Relaxed structures from a DFT study of interstitial H at the threading edge (a-type) dislocation in AlN (P63mc)

They can include metastable forms and reference structures, such as a clean host or a free molecule. Learned potentials proposed many of the starting structures, and made any amorphous part.

The defect in the dipole's cell (Al340HN340, net moment 1 μB), relaxed in r2SCAN:
681
Lattice="26.4386 0 -0.0002 1.6211 26.9622 -0.0001 0 0 9.9566" pbc="T T T"
N 9.005 9.05 1.819
N 22.239 16.201 1.833
N 23.64 18.903 1.83
N 19.823 22.044 1.807
N 22.158 0.12 1.898
N 18.889 0.172 1.901
N 25.46 0.225 1.897
N 2.349 0.402 1.895
N 15.56 0.374 1.897
N 5.668 0.582 1.896
N 12.239 0.581 1.897
N 8.955 0.667 1.898
N 20.549 2.803 1.894
N 23.779 2.804 1.894
N 0.613 2.906 1.895
N 17.304 2.897 1.897
N 3.93 3.079 1.896
N 13.998 3.087 1.897
N 7.29 3.292 1.899
N 10.641 3.306 1.9
N 18.999 5.514 1.892
N 22.174 5.463 1.89
N 25.358 5.494 1.891
N 2.145 5.614 1.895
N 15.794 5.645 1.897
N 5.439 5.83 1.903
N 12.507 5.872 1.905
N 8.993 6.24 1.93
N 20.664 8.183 1.882
N 23.725 8.161 1.881
N 26.782 8.24 1.881
N 17.628 8.296 1.883
N 3.35 8.423 1.878
N 14.649 8.487 1.879
N 6.234 8.712 1.856
N 11.782 8.765 1.854
N 22.209 10.87 1.873
N 25.197 10.902 1.872
N 19.234 10.971 1.876
N 1.71 11.074 1.874
N 16.306 11.175 1.879
N 4.614 11.331 1.87
N 13.401 11.393 1.87
N 7.506 11.597 1.856
N 10.501 11.617 1.856
N 20.749 13.622 1.866
N 23.701 13.558 1.86
N 26.627 13.721 1.868
N 17.856 13.877 1.88
N 3.088 13.982 1.873
N 14.931 14.061 1.875
N 6.011 14.207 1.869
N 12 14.241 1.869
N 9.004 14.294 1.867
N 25.133 16.336 1.854
N 1.567 16.638 1.873
N 19.409 16.586 1.884
N 16.462 16.74 1.876
N 4.502 16.848 1.873
N 13.51 16.895 1.876
N 7.493 16.962 1.874
N 10.51 16.976 1.874
N 21.075 19.331 1.878
N 26.402 19.28 1.865
N 18.068 19.401 1.871
N 2.907 19.483 1.875
N 15.083 19.547 1.881
N 5.927 19.61 1.878
N 12.046 19.643 1.88
N 8.985 19.665 1.879
N 24.117 21.752 1.906
N 27.419 22.021 1.893
N 4.192 22.193 1.888
N 16.801 22.152 1.891
N 7.372 22.299 1.887
N 10.529 22.328 1.887
N 13.671 22.277 1.888
N 22.121 24.37 1.906
N 25.503 24.49 1.901
N 18.725 24.627 1.893
N 2.409 24.698 1.894
N 15.413 24.846 1.894
N 5.697 24.866 1.892
N 8.944 24.965 1.892
N 12.169 24.959 1.893
Al 22.237 17.917 2.448
Al 22.793 20.435 2.445
Al 22.162 1.937 2.473
Al 18.913 1.992 2.473
Al 25.434 2.026 2.474
Al 2.304 2.193 2.475
Al 15.614 2.178 2.474
Al 5.639 2.381 2.475
Al 12.283 2.386 2.475
Al 8.965 2.479 2.474
Al 20.575 4.607 2.475
Al 23.771 4.605 2.475
Al 0.556 4.699 2.477
Al 17.37 4.702 2.476
Al 3.829 4.864 2.48
Al 14.108 4.882 2.478
Al 7.181 5.077 2.502
Al 10.744 5.102 2.495
Al 19.11 7.314 2.479
Al 22.189 7.26 2.478
Al 25.279 7.29 2.478
Al 1.913 7.405 2.481
Al 16.064 7.443 2.481
Al 4.921 7.596 2.484
Al 13.083 7.638 2.483
Al 7.762 7.905 2.488
Al 10.273 7.941 2.493
Al 20.695 9.976 2.477
Al 23.712 9.951 2.476
Al 26.722 10.032 2.477
Al 17.709 10.096 2.479
Al 3.245 10.219 2.477
Al 14.775 10.291 2.476
Al 6.148 10.49 2.472
Al 11.876 10.537 2.473
Al 9.009 10.748 2.471
Al 22.21 12.649 2.473
Al 25.204 12.681 2.473
Al 19.238 12.76 2.476
Al 1.71 12.865 2.474
Al 16.333 12.981 2.475
Al 4.616 13.12 2.473
Al 13.413 13.18 2.474
Al 7.527 13.347 2.476
Al 10.491 13.366 2.476
Al 23.718 15.316 2.467
Al 20.733 15.391 2.473
Al 26.646 15.501 2.471
Al 17.878 15.686 2.474
Al 3.096 15.775 2.473
Al 14.942 15.853 2.475
Al 6.025 15.981 2.476
Al 11.991 16.014 2.476
Al 9.005 16.063 2.476
Al 25.114 18.096 2.461
Al 1.498 18.433 2.471
Al 19.521 18.42 2.463
Al 16.535 18.527 2.474
Al 4.451 18.632 2.474
Al 7.469 18.741 2.475
Al 13.539 18.679 2.475
Al 10.51 18.756 2.475
Al 25.895 21.015 2.459
Al 18.292 21.153 2.467
Al 2.645 21.253 2.467
Al 15.196 21.33 2.472
Al 5.812 21.391 2.471
Al 8.958 21.449 2.472
Al 12.085 21.428 2.473
Al 23.871 23.555 2.466
Al 20.368 23.72 2.472
Al 27.237 23.798 2.469
Al 16.999 23.928 2.468
Al 4.094 23.976 2.47
Al 7.341 24.087 2.471
Al 10.552 24.118 2.472
Al 13.759 24.065 2.471
Al 22.142 26.227 2.468
Al 25.454 26.299 2.471
Al 18.801 26.438 2.468
Al 2.347 26.485 2.472
Al 15.474 26.639 2.472
Al 5.664 26.658 2.472
Al 8.946 26.762 2.472
Al 12.198 26.758 2.472
N 7.729 7.821 4.342
N 10.303 7.842 4.343
N 9.012 10.718 4.328
N 23.729 15.286 4.341
N 22.231 17.853 4.304
N 25.106 18.084 4.327
N 18.91 2.013 4.385
N 22.162 1.955 4.385
N 25.436 2.05 4.384
N 2.306 2.222 4.384
N 15.611 2.206 4.384
N 5.645 2.409 4.389
N 12.281 2.411 4.389
N 8.967 2.502 4.39
N 20.577 4.617 4.38
N 23.771 4.618 4.379
N 0.554 4.717 4.38
N 17.373 4.715 4.382
N 3.827 4.887 4.384
N 14.113 4.901 4.385
N 7.204 5.114 4.392
N 10.736 5.129 4.393
N 19.115 7.309 4.371
N 22.189 7.259 4.371
N 25.275 7.29 4.37
N 1.902 7.399 4.368
N 16.079 7.43 4.369
N 4.892 7.573 4.362
N 13.117 7.61 4.363
N 23.714 9.942 4.364
N 20.691 9.963 4.365
N 26.729 10.018 4.364
N 17.703 10.076 4.367
N 3.252 10.2 4.364
N 14.771 10.268 4.366
N 6.154 10.462 4.354
N 11.873 10.507 4.353
N 22.208 12.632 4.358
N 19.221 12.734 4.362
N 25.217 12.662 4.357
N 1.727 12.846 4.361
N 16.319 12.956 4.367
N 4.633 13.098 4.361
N 13.401 13.159 4.362
N 7.538 13.327 4.351
N 10.485 13.346 4.351
N 20.714 15.355 4.351
N 26.659 15.484 4.354
N 17.864 15.658 4.365
N 3.109 15.755 4.362
N 14.933 15.836 4.366
N 6.035 15.966 4.36
N 11.984 16 4.362
N 9.006 16.051 4.36
N 1.493 18.414 4.361
N 19.511 18.373 4.36
N 16.545 18.523 4.37
N 4.45 18.622 4.367
N 7.469 18.737 4.367
N 13.542 18.672 4.369
N 10.511 18.751 4.368
N 22.697 20.525 4.363
N 25.859 21.024 4.384
N 18.361 21.175 4.365
N 2.631 21.259 4.38
N 15.22 21.334 4.375
N 5.808 21.398 4.377
N 12.093 21.432 4.376
N 8.959 21.455 4.376
N 23.849 23.588 4.393
N 20.355 23.719 4.378
N 27.228 23.823 4.385
N 4.092 23.998 4.382
N 17.017 23.951 4.385
N 7.343 24.104 4.381
N 10.556 24.132 4.381
N 13.767 24.079 4.382
N 22.133 26.245 4.392
N 25.452 26.327 4.388
N 2.347 26.516 4.384
N 18.797 26.473 4.379
N 5.667 26.685 4.385
N 15.476 26.665 4.386
N 8.949 26.784 4.385
N 12.2 26.778 4.385
Al 5.429 5.841 4.94
Al 12.522 5.881 4.937
Al 8.998 6.298 4.861
Al 9.008 8.992 4.941
Al 23.592 18.897 4.93
Al 24.08 21.755 4.947
Al 22.162 0.148 4.961
Al 18.887 0.208 4.962
Al 25.464 0.254 4.961
Al 2.351 0.432 4.962
Al 15.551 0.416 4.963
Al 5.67 0.606 4.961
Al 12.236 0.605 4.961
Al 8.955 0.686 4.96
Al 20.551 2.824 4.961
Al 23.783 2.826 4.961
Al 0.614 2.932 4.96
Al 17.303 2.924 4.96
Al 3.93 3.106 4.959
Al 13.996 3.116 4.958
Al 7.291 3.321 4.953
Al 10.64 3.331 4.953
Al 19.004 5.524 4.96
Al 22.176 5.474 4.961
Al 25.357 5.507 4.96
Al 2.137 5.628 4.956
Al 15.805 5.656 4.955
Al 20.665 8.18 4.964
Al 23.726 8.161 4.963
Al 26.78 8.236 4.964
Al 17.631 8.288 4.964
Al 3.345 8.411 4.964
Al 14.656 8.47 4.963
Al 6.238 8.68 4.955
Al 11.778 8.728 4.955
Al 22.208 10.86 4.965
Al 25.204 10.891 4.965
Al 19.226 10.955 4.966
Al 1.72 11.059 4.964
Al 16.297 11.154 4.963
Al 4.628 11.31 4.961
Al 13.39 11.37 4.963
Al 7.52 11.568 4.96
Al 10.492 11.588 4.96
Al 23.708 13.539 4.964
Al 20.738 13.599 4.967
Al 26.64 13.707 4.962
Al 17.842 13.85 4.962
Al 3.106 13.96 4.962
Al 14.919 14.04 4.965
Al 6.027 14.187 4.963
Al 11.989 14.221 4.964
Al 9.006 14.278 4.962
Al 22.241 16.167 4.962
Al 25.133 16.327 4.96
Al 19.4 16.54 4.96
Al 1.575 16.617 4.962
Al 16.458 16.721 4.968
Al 4.51 16.831 4.965
Al 13.503 16.879 4.967
Al 7.496 16.95 4.965
Al 10.507 16.965 4.965
Al 21.105 19.127 5.008
Al 26.372 19.255 4.967
Al 18.099 19.378 4.983
Al 2.891 19.469 4.968
Al 15.09 19.535 4.971
Al 5.921 19.605 4.967
Al 12.048 19.636 4.967
Al 8.984 19.661 4.966
Al 27.398 22.028 4.96
Al 4.184 22.204 4.964
Al 16.816 22.16 4.972
Al 7.37 22.308 4.964
Al 10.532 22.333 4.965
Al 13.68 22.28 4.967
Al 22.138 24.413 4.973
Al 25.502 24.517 4.963
Al 2.405 24.722 4.963
Al 18.699 24.702 4.978
Al 5.697 24.887 4.963
Al 15.411 24.868 4.967
Al 8.946 24.98 4.963
Al 12.17 24.974 4.963
Al 19.819 22.093 5.091
N 6.234 8.712 6.834
N 11.782 8.766 6.832
N 9.005 9.05 6.797
N 4.614 11.331 6.848
N 13.4 11.393 6.848
N 7.506 11.597 6.834
N 10.501 11.617 6.834
N 20.748 13.62 6.844
N 23.703 13.555 6.839
N 26.627 13.722 6.846
N 6.011 14.207 6.847
N 12 14.241 6.848
N 9.004 14.294 6.845
N 22.246 16.192 6.819
N 25.135 16.339 6.832
N 23.647 18.904 6.779
N 26.407 19.281 6.848
N 22.156 0.122 6.878
N 18.887 0.181 6.879
N 25.46 0.226 6.875
N 2.349 0.403 6.873
N 15.554 0.389 6.875
N 5.668 0.582 6.874
N 12.238 0.583 6.875
N 8.955 0.667 6.876
N 20.55 2.806 6.872
N 23.779 2.804 6.873
N 0.613 2.906 6.873
N 17.304 2.901 6.875
N 3.93 3.079 6.874
N 13.995 3.092 6.875
N 7.29 3.292 6.877
N 10.64 3.307 6.878
N 18.999 5.515 6.87
N 22.174 5.463 6.868
N 25.358 5.494 6.869
N 2.145 5.614 6.873
N 15.794 5.646 6.876
N 5.439 5.83 6.881
N 12.506 5.873 6.883
N 8.992 6.24 6.909
N 20.664 8.183 6.86
N 23.726 8.161 6.859
N 26.782 8.239 6.859
N 17.628 8.296 6.861
N 3.35 8.422 6.856
N 14.648 8.487 6.858
N 22.209 10.869 6.851
N 25.198 10.901 6.85
N 19.234 10.97 6.854
N 1.71 11.074 6.852
N 16.305 11.174 6.857
N 17.853 13.872 6.856
N 3.089 13.982 6.851
N 14.931 14.061 6.853
N 1.568 16.638 6.851
N 19.399 16.569 6.855
N 16.46 16.74 6.855
N 4.502 16.848 6.852
N 13.509 16.896 6.854
N 7.493 16.962 6.852
N 10.51 16.976 6.852
N 21.07 19.225 6.867
N 18.073 19.398 6.855
N 2.908 19.483 6.853
N 15.083 19.548 6.858
N 5.927 19.61 6.856
N 12.047 19.643 6.858
N 8.985 19.665 6.857
N 24.124 21.76 6.855
N 19.903 22 6.859
N 27.42 22.023 6.861
N 4.193 22.194 6.864
N 16.805 22.152 6.856
N 7.372 22.299 6.864
N 10.53 22.328 6.864
N 13.673 22.277 6.863
N 22.12 24.378 6.893
N 25.502 24.491 6.88
N 2.409 24.698 6.871
N 18.707 24.672 6.879
N 15.411 24.849 6.872
N 5.697 24.866 6.87
N 8.944 24.964 6.87
N 12.17 24.959 6.871
Al 9.009 10.748 7.449
Al 23.723 15.312 7.448
Al 26.647 15.502 7.449
Al 22.249 17.912 7.438
Al 25.113 18.102 7.442
Al 25.904 21.022 7.438
Al 18.337 21.175 7.439
Al 2.646 21.254 7.443
Al 15.205 21.334 7.449
Al 5.813 21.391 7.448
Al 8.958 21.449 7.45
Al 23.867 23.553 7.449
Al 20.333 23.681 7.446
Al 27.238 23.798 7.446
Al 17.005 23.93 7.445
Al 4.095 23.976 7.448
Al 7.341 24.087 7.449
Al 10.552 24.118 7.45
Al 13.76 24.065 7.449
Al 22.135 26.225 7.45
Al 25.453 26.299 7.449
Al 15.474 26.642 7.45
Al 5.664 26.658 7.45
Al 22.161 1.937 7.451
Al 18.914 1.996 7.452
Al 25.434 2.026 7.452
Al 2.304 2.193 7.453
Al 15.611 2.185 7.453
Al 5.639 2.381 7.453
Al 12.283 2.388 7.453
Al 8.965 2.48 7.453
Al 20.576 4.608 7.454
Al 23.771 4.605 7.454
Al 0.556 4.7 7.455
Al 17.37 4.704 7.455
Al 3.829 4.864 7.458
Al 14.107 4.884 7.457
Al 7.181 5.077 7.481
Al 10.743 5.102 7.473
Al 19.11 7.315 7.457
Al 22.189 7.261 7.456
Al 25.279 7.29 7.456
Al 1.914 7.404 7.459
Al 16.064 7.443 7.459
Al 4.921 7.596 7.462
Al 13.083 7.639 7.461
Al 7.762 7.905 7.466
Al 10.273 7.941 7.471
Al 20.695 9.976 7.456
Al 23.713 9.951 7.455
Al 26.723 10.032 7.455
Al 17.709 10.096 7.457
Al 3.245 10.219 7.455
Al 14.774 10.29 7.455
Al 6.148 10.49 7.451
Al 11.876 10.538 7.451
Al 22.21 12.648 7.451
Al 25.206 12.679 7.452
Al 19.237 12.759 7.455
Al 1.71 12.865 7.452
Al 16.331 12.979 7.453
Al 4.616 13.12 7.452
Al 13.412 13.18 7.453
Al 7.527 13.347 7.454
Al 10.49 13.366 7.454
Al 20.731 15.39 7.452
Al 17.873 15.68 7.454
Al 3.096 15.775 7.452
Al 14.941 15.853 7.454
Al 6.025 15.981 7.454
Al 11.99 16.014 7.455
Al 9.005 16.063 7.454
Al 1.502 18.432 7.452
Al 19.514 18.396 7.464
Al 16.536 18.531 7.454
Al 4.452 18.632 7.453
Al 7.469 18.741 7.453
Al 13.54 18.68 7.453
Al 10.51 18.756 7.453
Al 22.845 20.444 7.459
Al 12.087 21.428 7.45
Al 2.347 26.486 7.45
Al 18.794 26.451 7.454
Al 8.946 26.762 7.45
Al 12.198 26.758 7.45
N 19.115 7.309 9.35
N 22.189 7.259 9.349
N 25.275 7.29 9.348
N 1.901 7.399 9.346
N 16.079 7.429 9.348
N 4.892 7.573 9.34
N 13.117 7.609 9.341
N 7.729 7.821 9.32
N 10.303 7.842 9.321
N 23.714 9.942 9.343
N 20.691 9.963 9.344
N 26.728 10.019 9.342
N 17.703 10.076 9.345
N 3.252 10.199 9.342
N 14.771 10.267 9.344
N 6.154 10.462 9.332
N 11.873 10.506 9.331
N 9.011 10.717 9.306
N 22.207 12.633 9.336
N 19.221 12.734 9.341
N 25.215 12.665 9.336
N 1.727 12.844 9.339
N 16.317 12.953 9.345
N 4.633 13.098 9.339
N 13.399 13.157 9.34
N 7.538 13.326 9.329
N 10.485 13.345 9.329
N 23.721 15.297 9.322
N 20.709 15.359 9.329
N 26.661 15.48 9.332
N 17.856 15.649 9.347
N 3.11 15.754 9.341
N 14.927 15.832 9.345
N 6.035 15.965 9.339
N 11.982 15.998 9.34
N 9.005 16.05 9.338
N 22.206 17.892 9.303
N 25.115 18.074 9.31
N 1.502 18.413 9.34
N 16.517 18.514 9.347
N 4.453 18.622 9.345
N 7.469 18.736 9.346
N 13.53 18.67 9.348
N 10.507 18.751 9.346
N 22.956 20.506 9.318
H 20.711 20.757 9.35
N 18.225 21.18 9.337
N 18.91 2.01 9.365
N 22.161 1.954 9.364
N 25.436 2.052 9.362
N 2.307 2.224 9.362
N 15.611 2.204 9.365
N 5.645 2.41 9.367
N 12.28 2.412 9.368
N 8.966 2.503 9.368
N 20.576 4.617 9.358
N 23.771 4.618 9.358
N 0.554 4.718 9.358
N 17.374 4.714 9.36
N 3.827 4.888 9.363
N 14.114 4.9 9.364
N 7.204 5.114 9.37
N 10.736 5.129 9.371
N 19.471 18.344 9.356
N 25.931 21.04 9.362
N 2.65 21.262 9.357
N 15.182 21.338 9.355
N 5.812 21.398 9.355
N 12.081 21.433 9.354
N 8.957 21.455 9.353
N 23.868 23.586 9.377
N 20.336 23.706 9.364
N 27.239 23.829 9.364
N 4.096 24 9.361
N 17.001 23.957 9.365
N 7.343 24.105 9.359
N 10.554 24.133 9.359
N 13.76 24.082 9.361
N 22.132 26.239 9.373
N 25.455 26.33 9.366
N 2.35 26.519 9.362
N 18.796 26.466 9.369
N 5.668 26.687 9.363
N 15.473 26.669 9.364
N 8.949 26.785 9.363
N 12.199 26.78 9.363
Al 8.998 6.298 9.839
Al 22.161 0.144 9.937
Al 18.886 0.202 9.938
Al 25.466 0.256 9.939
Al 2.353 0.434 9.94
Al 15.552 0.409 9.939
Al 5.67 0.607 9.939
Al 12.235 0.606 9.939
Al 8.955 0.687 9.938
Al 20.55 2.823 9.939
Al 23.782 2.825 9.939
Al 0.615 2.933 9.938
Al 17.303 2.922 9.938
Al 3.93 3.107 9.937
Al 13.996 3.114 9.936
Al 7.291 3.322 9.931
Al 10.64 3.331 9.931
Al 19.004 5.524 9.938
Al 22.176 5.473 9.939
Al 25.356 5.507 9.938
Al 2.137 5.628 9.934
Al 15.805 5.655 9.933
Al 5.429 5.841 9.918
Al 12.522 5.88 9.916
Al 20.665 8.18 9.942
Al 23.725 8.161 9.942
Al 26.78 8.237 9.942
Al 17.631 8.287 9.942
Al 3.345 8.411 9.942
Al 14.656 8.469 9.942
Al 6.238 8.68 9.933
Al 11.778 8.727 9.933
Al 9.008 8.992 9.919
Al 22.208 10.861 9.943
Al 25.203 10.893 9.943
Al 19.226 10.955 9.944
Al 1.721 11.058 9.942
Al 16.296 11.152 9.942
Al 4.628 11.309 9.94
Al 13.39 11.369 9.941
Al 7.519 11.568 9.938
Al 10.492 11.588 9.939
Al 23.705 13.546 9.942
Al 20.737 13.603 9.943
Al 26.641 13.705 9.941
Al 17.84 13.847 9.941
Al 3.105 13.96 9.94
Al 14.918 14.038 9.943
Al 6.026 14.186 9.941
Al 11.988 14.22 9.942
Al 9.005 14.278 9.94
Al 22.23 16.191 9.932
Al 25.136 16.324 9.937
Al 19.39 16.543 9.938
Al 1.576 16.616 9.939
Al 16.452 16.718 9.943
Al 4.51 16.831 9.943
Al 13.5 16.878 9.945
Al 7.496 16.95 9.943
Al 10.506 16.964 9.943
Al 23.605 18.895 9.922
Al 21.054 19.236 9.917
Al 26.382 19.26 9.937
Al 18.065 19.385 9.937
Al 2.897 19.471 9.946
Al 15.075 19.538 9.945
Al 5.923 19.605 9.945
Al 12.042 19.637 9.945
Al 8.982 19.662 9.944
Al 24.168 21.749 9.931
Al 19.835 21.961 9.886
Al 27.429 22.036 9.943
Al 4.192 22.206 9.943
Al 16.775 22.164 9.943
Al 7.371 22.309 9.943
Al 10.526 22.335 9.943
Al 13.663 22.283 9.944
Al 22.128 24.395 9.93
Al 25.508 24.521 9.938
Al 2.41 24.727 9.942
Al 18.711 24.671 9.932
Al 5.698 24.889 9.942
Al 15.408 24.872 9.941
Al 8.945 24.982 9.941
Al 12.168 24.976 9.941
